According to r2SCAN meta-GGA, F_i in a-In-Zn-O (In:Zn = 1:3) (charge -1, as a fluoride ion, with F bonded to Zn at 2.05 Å, Zn at 2.05 Å, In at 2.19 Å) (remark: a learned potential made the glass) has a highest harmonic wavenumber of the defect's atoms, with the host held of 361 cm-1 and a Bader charge of that F of -0.80 e.

According to r2SCAN meta-GGA, F on O's site in amorphous InGaZnO4 (charge +1, as a fluoride ion, with F bonded to Zn at 2.03 Å, In at 2.23 Å, In at 2.34 Å, In at 2.62 Å) (remark: a learned potential made the glass) has a highest harmonic wavenumber of the defect's atoms, with the host held of 395 cm-1 and a Bader charge of that F of -0.80 e.

At the r2SCAN meta-GGA level, the F_O defect in a-Ga-Zn-O (Ga/Zn = 5/1) (Q = +1, fluoride ion, CN = 2, r(Ga–F) = 1.95/2.00 Å) (remark: a learned potential made the glass) shows a highest harmonic wavenumber of the defect's atoms, with the host held of 428 cm-1 and a Bader charge of that F of -0.79 e.

At the r2SCAN meta-GGA level, interstitial Cl in amorphous In2O3 (charge -1, as a chloride ion, with Cl bonded to In at 2.56 Å, In at 2.97 Å) (remark: a learned potential made the glass) shows a highest harmonic wavenumber of the defect's atoms, with the host held of 246 cm-1 and a Bader charge of that Cl of -0.68 e.

At the r2SCAN meta-GGA level, a-In-Ga-Zn-O (In:Ga:Zn = 1:1:4) containing an F_i defect (charge state -1, F⁻ ion bound to one Zn at 1.92 Å and one In at 2.11 Å) (remark: a learned potential made the glass) shows a highest harmonic wavenumber of the defect's atoms, with the host held of 446 cm-1 and a Bader charge of that F of -0.77 e.

At the r2SCAN meta-GGA level, F_O in amorphous In-Ga-Zn-O (In:Ga:Zn = 2:3:1) (charge -1, as a fluoride ion, with two electrons trapped near it, with F bonded to Ga at 1.92 Å, In at 2.13 Å) (remark: a learned potential made the glass; in a larger cell the conduction band may take its electrons) shows a highest harmonic wavenumber of the defect's atoms, with the host held of 451 cm-1 and a Bader charge of that F of -0.79 e.

According to r2SCAN meta-GGA, the Cl_O defect in a-In-Ga-O (In/Ga = 2/1) (charge -1, as a chloride ion, with two electrons trapped near it, with Cl bonded to Ga at 2.52 Å, In at 2.75 Å, In at 2.77 Å) (remark: a learned potential made the glass) has a highest harmonic wavenumber of the defect's atoms, with the host held of 224 cm-1 and a Bader charge of that Cl of -0.68 e.

According to r2SCAN meta-GGA, F_O in amorphous In-Ga-Zn-O (In:Ga:Zn = 1:4:1) (Q = +1, fluoride ion, CN = 2, r(Ga–F) = 1.88/1.89 Å) (remark: a learned potential made the glass) has a highest harmonic wavenumber of the defect's atoms, with the host held of 505 cm-1 and a Bader charge of that F of -0.77 e.

According to r2SCAN meta-GGA, the N_O defect in a-In-Zn-O (In/Zn = 1/1) (charge -1, as a nitride ion, with N bonded to In at 2.09 Å, In at 2.13 Å, In at 2.14 Å, In at 2.16 Å) (remark: a learned potential made the glass) has a highest harmonic wavenumber of the defect's atoms, with the host held of 650 cm-1 and a Bader charge of that N of -1.50 e.

At the r2SCAN meta-GGA level, N_O in amorphous In-Ga-Zn-O (In:Ga:Zn = 3:1:1) (q = -1, nitride configuration, d(N–Zn) = 1.96 Å, d(N–In) = 2.09, 2.09, 2.25 Å) (remark: a learned potential made the glass) shows a highest harmonic wavenumber of the defect's atoms, with the host held of 671 cm-1 and a Bader charge of that N of -1.54 e.

According to r2SCAN meta-GGA, the O-site Cl dopant in a-Ga$_{2}$O$_{3}$ (charge +1, as a chloride ion, with Cl bonded to Ga at 2.31 Å, Ga at 2.43 Å, Ga at 2.43 Å) (remark: a learned potential made the glass) has a highest harmonic wavenumber of the defect's atoms, with the host held of 298 cm-1 and a Bader charge of that Cl of -0.62 e.

According to r2SCAN meta-GGA, interstitial O in amorphous In-Ga-Zn oxide (In:Ga:Zn = 3:2:1) (charge -2, as an oxide ion, with O bonded to Ga at 2.01 Å, In at 2.06 Å, In at 2.11 Å, Zn at 2.25 Å) (remark: a learned potential made the glass) has a highest harmonic wavenumber of the defect's atoms, with the host held of 609 cm-1 and a Bader charge of that O of -1.29 e.

At the r2SCAN meta-GGA level, a-In-Ga-Zn-O (In:Ga:Zn = 2:2:1) containing an F_i defect (charge state -1, fluoride ion, bond lengths F–Zn 2.05 Å, F–In 2.25 and 2.30 Å) (remark: a learned potential made the glass) shows a highest harmonic wavenumber of the defect's atoms, with the host held of 329 cm-1 and a Bader charge of that F of -0.80 e.

According to r2SCAN meta-GGA, a-In-Ga-Zn-O (In:Ga:Zn = 5:1:6) containing an O_i defect (charge -2, as an oxide ion, with O bonded to Zn at 1.98 Å, Zn at 2.07 Å, In at 2.17 Å, In at 2.29 Å) (remark: a learned potential made the glass; in a larger cell the conduction band may take its electrons) has a highest harmonic wavenumber of the defect's atoms, with the host held of 483 cm-1 and a Bader charge of that O of -1.27 e.

According to r2SCAN meta-GGA, F on O's site in amorphous In-Ga-Zn oxide (In:Ga:Zn = 1:3:2) (charge +1, as a fluoride ion, with F bonded to Ga at 1.91 Å, Zn at 2.15 Å, In at 2.63 Å) (remark: a learned potential made the glass) has a highest harmonic wavenumber of the defect's atoms, with the host held of 406 cm-1 and a Bader charge of that F of -0.80 e.

At the r2SCAN meta-GGA level, F on O's site in amorphous In-Ga-Zn oxide (In:Ga:Zn = 2:1:1) (charge +1, as a fluoride ion, with F bonded to Ga at 1.89 Å, In at 2.18 Å, Zn at 2.18 Å) (remark: a learned potential made the glass) shows a highest harmonic wavenumber of the defect's atoms, with the host held of 485 cm-1 and a Bader charge of that F of -0.78 e.

At the r2SCAN meta-GGA level, F_O in amorphous In-Ga-Zn-O (In:Ga:Zn = 1:2:1) (charge -1, as a fluoride ion, with two electrons trapped near it, with F bonded to Ga at 1.86 Å, Zn at 2.02 Å) (remark: a learned potential made the glass; in a larger cell the conduction band may take its electrons) shows a highest harmonic wavenumber of the defect's atoms, with the host held of 466 cm-1 and a Bader charge of that F of -0.79 e.

At the r2SCAN meta-GGA level, F on O's site in amorphous Ga-Zn oxide (Ga:Zn = 1:2) (charge -1, as a fluoride ion, with two electrons trapped near it, with F bonded to Ga at 1.87 Å, Zn at 2.07 Å) (remark: a learned potential made the glass; in a larger cell the conduction band may take its electrons) shows a highest harmonic wavenumber of the defect's atoms, with the host held of 452 cm-1 and a Bader charge of that F of -0.80 e.

According to r2SCAN meta-GGA, F_O in amorphous In-Ga-Zn-O (In:Ga:Zn = 2:1:3) (charge state +1, fluoride ion, bond lengths F–Ga 1.84 Å, F–Zn 2.04 and 2.48 Å) (remark: a learned potential made the glass) has a highest harmonic wavenumber of the defect's atoms, with the host held of 512 cm-1 and a Bader charge of that F of -0.79 e.

According to r2SCAN meta-GGA, a-In-Ga-Zn-O (In:Ga:Zn = 4:1:1) containing an F_i defect (net charge -1, threefold-coordinated fluoride, F–In distances 2.08, 2.15, 2.26 Å) (remark: a learned potential made the glass) has a highest harmonic wavenumber of the defect's atoms, with the host held of 501 cm-1 and a Bader charge of that F of -0.79 e.

According to r2SCAN meta-GGA, N_O in amorphous In-Ga-Zn-O (In:Ga:Zn = 2:1:2) (q = -1, nitride configuration, d(N–Zn) = 1.95 Å, d(N–In) = 2.05, 2.13, 2.14 Å) (remark: a learned potential made the glass) has a highest harmonic wavenumber of the defect's atoms, with the host held of 694 cm-1 and a Bader charge of that N of -1.52 e.

At the r2SCAN meta-GGA level, the N_O defect in a-In-Zn-O (In/Zn = 1/5) (charge -1, as a nitride ion, with N bonded to Zn at 1.99 Å, Zn at 2.13 Å, In at 2.15 Å, In at 2.27 Å, In at 2.59 Å) (remark: a learned potential made the glass) shows a highest harmonic wavenumber of the defect's atoms, with the host held of 583 cm-1 and a Bader charge of that N of -1.51 e.

At the r2SCAN meta-GGA level, the F_O defect in a-In-Ga-O (In/Ga = 3/1) (charge -1, as a fluoride ion, with two electrons trapped near it, with F bonded to In at 2.18 Å, In at 2.19 Å, In at 2.37 Å) (remark: a learned potential made the glass; in a larger cell the conduction band may take its electrons) shows a highest harmonic wavenumber of the defect's atoms, with the host held of 406 cm-1 and a Bader charge of that F of -0.80 e.

At the r2SCAN meta-GGA level, F_i in a-In-Zn-O (In:Zn = 5:1) (Q = -1, fluoride ion, CN = 2, r(In–F) = 2.14/2.21 Å) (remark: a learned potential made the glass) shows a highest harmonic wavenumber of the defect's atoms, with the host held of 376 cm-1 and a Bader charge of that F of -0.79 e.